tetragonal rutile tin(IV) oxide, oxygen divacancy by hybrid DFT (HSE06) (remark: v_O–v_O(+4) may not be converged) → binding energy (positive if they attract) (v_O(+2) + v_O(+2) → v_O–v_O(+4)) -0.91 eV
Fe8N in I4/mmm, (001) face, Fe termination above 2 Fe by DFT (r2SCAN) → work function 3.9 eV
ordered BeTe0.5S0.5 in I-42d, hydrogen interstitial defect by DD-RSH-CAM → transition level above valence band (+1/-1) 1.50 eV, transition level below conduction band (+1/-1) 1.83 eV
wurtzite gallium mononitride in P63mc, pair made of sulfur at the nitrogen position and oxygen at the nitrogen position by hybrid DFT (HSE06) → net spin moment (charge +2) 0 μB, net spin moment (charge 0) 0 μB
wurtzite ZnS in P63mc, Li on Zn's site by r²SCAN with HSE06 band edges (remark: further charges may be stable) → transition level above valence band (0/-1) 0.19 eV, transition level below conduction band (0/-1) 3.24 eV [experiment: ZnS (phase not stated): defect level above the valence band = 150 meV (for Li, acceptor)]
Hf3Pd4P3 in Pnma, (101) face, P termination above Pd and Hf and, on the other side, P termination above Hf by DFT (r2SCAN) → mean surface energy 1.59 J/m², mean tensile surface stress averaged over directions 1.3 N/m
FeRh4Si2 in R-3m, (01-12) face, a half-occupied layer of Fe termination above 2 Rh by DFT (r2SCAN) → surface energy 2.1 J/m²
NiZnP2O7 in C2/m, chemically disordered alloy by r²SCAN+U → energy of formation -2.2 eV per atom
RbLiHfS3 in Cmcm, Al on Hf's site, in the growth that favours it most by r²SCAN with HSE06 band edges → formation energy with Fermi level at valence band top (charge +1) 1.45 eV, formation energy with Fermi level at valence band top (charge 0) 1.95 eV, formation energy with Fermi level at valence band top (charge -1) 2.65 eV
iron digermanide in I4/mcm, (110) face, Ge termination above 2 Fe by DFT (r2SCAN) → work function 4.7 eV
Sr6Al7O16 in I-43d, (110) face, a half-occupied layer of Al2O4 termination above Al, O, SrO2, AlO, Sr, 2 O, Sr2Al, 2 O, Sr, AlO, SrO2, O, Al and Al2O4 by DFT (r2SCAN) → work function 3.3 eV
tin(II) oxide in P4/nmm, interstitial bromine diffusion, tetragonal, q=+1 by DFT (r2SCAN) → migration barrier (within the (0 0 1) plane) 0.93 eV, upper bound on the migration barrier (in all three dimensions) 2.34 eV